| Compound | Symmetry | System | Theory | Remark | Total magnetic moment per atom [μB per atom] |
|---|---|---|---|---|---|
| CrOCl | Pmmn | sheet, 1 layer | r2SCAN+rVV10 | - | 1.00 |
| CuAgBiO4 | P-1 | - | vdW-DF-cx | - | 0.00 |
| CeTeCl(0 0 1) surface | P4/nmm | 8.1 Å thin film | PBEsol | - | 0.33 |
| CoCuSn2(11-20) surface | P-6m2 | 8.0 Å thin film | HSE06 | - | 0.41 |
| CrN2 (chromium dinitride) | P-6m2 | (11-20) face, 9.4 Å thin film | r2SCAN+rVV10 | doubtful | 0.19 |
| Ta2NiS4 | P-3m1 | two-dimensional crystal, 1-layer slab | rVV10 | - | 0.08 |
| Rb2RuI6(1 1 1) surface | Fm-3m | 6.4 Å thin film | r²SCAN | - | 0.22 |
| Zr5Fe4Co | P4/mmm | - | HSE06 | - | 0.66 |
| Mo5WFe2S8 | P1 | - | HSE06 | - | 0.50 |
| Co2Ag2Cu | C2/m | - | optPBE-vdW | - | 0.64 |
| Hf2Mn3Fe | - | (10-10)-oriented film, ~12 Å thick, indexed on the ordered crystal's axes | BLYP | - | 0.66 |
| KRuTeO6(11-20) surface | P312 | 5.2 Å thin film | PBEsol | not the ground state | 0.11 |
| CrRh5 | Cmmm | - | r²SCAN | - | 0.14 |
| NaGdSe2(11-20) surface | R-3m | 8.3 Å thin film | HSEsol | - | 1.75 |
| 2H-vanadium disulfide | - | two-dimensional crystal, 2 monolayers | LDA | - | 0.00 |
| MnCo2Al3(1 1 0) surface | P4/mmm | 6.0 Å thin film | HSE12s | - | 1.20 |
| CoAuCu4Sn6(10-10) surface | P-3m1 | 3.5 Å thin film | r²SCAN | - | 0.14 |
| MoRh2Co(1 0 0) surface | I4/mmm | 7.5 Å thin film | r2SCAN+rVV10 | - | 0.46 |
| VRhAs | - | (100)-oriented film, ca. 12 Å thick | optB88-vdW | - | 0.11 |
| beta-cobalt pyroarsenate(1 1 0) surface | - | 9.9 Å thin film | r2SCAN+rVV10 | - | 0.55 |
| Co2Pt2Ni3(11-20) surface | R-3m | 3.9 Å thin film | r2SCAN+rVV10 | doubtful | 1.08 |
| Ta5Fe(1 0 1) surface | P4/mmm | 6.0 Å thin film | HSE06 | - | 0.31 |
| CsMoO3 | P21/m | - | PBEsol+SOC | - | 0.20 |
| Ti3Fe4Ga(1 1 0) surface | P4/mmm | 6.2 Å thin film | SOGGA | doubtful | 0.39 |